First-principles data

MACE-MPA-0 (machine-learned potential) predicts that CuNi5Mn2 [I4/mmm] has a polycrystalline shear modulus in the Voigt-Reuss-Hill approximation of 93.85 GPa, an isotropic Young's modulus in the Voigt–Reuss–Hill (VRH) scheme of 240.0 GPa, an elastic modulus C11 of 322.8 GPa, an elastic modulus C12 of 67.56 GPa, an elastic modulus C13 of 143.4 GPa and an elastic modulus C33 of 272.2 GPa.
HSE gives Ba₂TiO₄ [I4/mmm, #139] a computed energy gap of 3.30 eV.
LDA predicts that Sr₂RhZnN [P4/mmm, #123] has a computed energy gap of 0.00 eV.
r²SCAN predicts that FeCoPd4Pt10 [C2/m] has a computed energy gap of 0.00 eV.
optB88-vdW predicts that Y₅ScNi₂Zn₄ [C2/m, #12] has a computed energy gap of 0.00 eV.
SCAN predicts that BaRhIrSn2 [I-4m2] (+2.4% biaxial strain in the (100) plane, other dimensions held) has an average DOS within approximately ±0.2 eV of the Fermi level of 0.397 states/eV per atom.
r²SCAN gives NbRuFeIn [F-43m] (+1.5% biaxial strain in the (001) plane) a ρ_calc of 9.835 g cm⁻³, a mean NN distance of 2.715 Å, a shortest In–X distance (X in the first shell) of 2.715 Å, a longest In–X distance (X = first-shell neighbor) of 2.715 Å and a strain component in the direction normal to (001) of -1.217 %.
LDA gives CuCo3Au3In3 [P3m1] an average DOS within approximately ±0.2 eV of the Fermi level of 0.919 states/eV per atom, a spin polarization around the Fermi energy of -44.53 % and a max. atomic spin moment ms of 1.227 μB.
GGA-PBEsol predicts that a two-dimensional crystal of WSnSeS₃ (at the lattice parameters of WReSeS₃) has a work function φ of 5.36 eV.
r²SCAN predicts that pseudowollastonite-type SrSiO₃ (-1% (010) biaxial strain) has a computed smallest direct gap of 5.397 eV.
r²SCAN gives Mn2SeTe [Cm] an average electron effective mass of 0.78 m₀.
GGA-PBEsol gives Cu₂FeSnS₄ [Fmm2, #42] a max. atomic spin moment ms of 2.977 μB.